Simulation summary

Formula  Symmetry  Method  Result
Ni₂Rh₃Pt₈ intermetallic  P-1, No. 2  r²SCAN  magnetic moment on the nickel atom 1.14 μB
ZrTiSn intermetallic  Pnma, No. 62  r²SCAN  magnetic moment on the titanium atom 0.88 μB
potassium europium vanadium oxide (KEuVO₄)  Cmcm, No. 63  r²SCAN  magnetic moment on the europium atom 6.59 μB; magnetic moment on the vanadium atom 0.16 μB
nickel palladium fluoride (Ni₂PdF₆)  P-31m, No. 162  r2SCAN+U  magnetic moment on the nickel atom 1.73 μB; magnetic moment on the palladium atom -1.43 μB
ScZrIn₂ intermetallic  P4/mmm, No. 123  r²SCAN  magnetic moment on the scandium atom 0.43 μB
calcium zirconium ruthenium oxide (CaZrRuO₆)  P-31c, No. 163  r²SCAN  magnetic moment on the ruthenium atom 1.13 μB; magnetic moment on the oxygen atom 0.06 μB
neptunium nickel silicide (NpNiSi₃)  I4mm, No. 107  r²SCAN  magnetic moment on the neptunium atom 3.59 μB; magnetic moment on the nickel atom 0.06 μB
Fe₃NiPt₄ intermetallic  Pmma, No. 51  r²SCAN  magnetic moment on the nickel atom 0.92 μB